DFT results

HSE06 ΔSCF on r²SCAN geometries gives a pair made of substitutional C on the O site and substitutional La on the Hf site in monoclinic HfO₂ (charge +3, on the O site with 3 Hf at 2.04 to 2.14 Å, atom: C with 2 O at 1.30 to 1.33 Å and 2 Hf at 2.38 to 2.65 Å, part of the defect) (remark: such values missed their lab check) a C 1s binding energy minus that of interstitial carbon in charge state +4 of -2.73 eV.